DFT-r2SCAN predicts that the (211) surface of Th2Tl in I4/mcm (ending in Tl over Th) has a WF of 3.5 eV.
DFT-r2SCAN gives a (001)-oriented surface of B4 Mn1 V1 W2 in Pmm2, #25 (outermost layer B, subsurface W and Mn) a WF of 4.7 eV.
DFT-r2SCAN gives a (10$\bar{1}$1)-oriented surface of 3R-CuRhO$_2$ (outermost layer half a layer of Cu, subsurface O) a WF of 5.6 eV.
DFT-r2SCAN gives a (010)-oriented surface of La4 Ni1 Sn8 in Pmm2, #25 (outermost layer La$_2$NiSn$_4$, subsurface La$_2$Sn$_4$) a WF of 3.6 eV.